According to HSE06 + spin-orbit coupling, holes in Na2AuAs (Cmcm) has a 900 K Seebeck coefficient when doped to 1e+18 carriers per cubic centimeter of -3 μV K⁻¹, a 900 K Seebeck coefficient when doped to 1e+19 carriers per cubic centimeter of 436 μV K⁻¹, a 900 K Seebeck coefficient when doped to 1e+20 carriers per cubic centimeter of 285 μV K⁻¹ and a 900 K Seebeck coefficient when doped to 1e+21 carriers per cubic centimeter of 109 μV K⁻¹.